Within PBEsol, orthorhombic Al2LaLuO6 (space group Imm2) (-1.5% biaxial strain parallel to (100), zero out-of-plane strain) is found to have an electron band mass of 0.79 m0. trigonal ordered InSe0.75S0.25 (space group P3m1) was studied in PBE+D3, where its electron band mass equals 0.08 m0.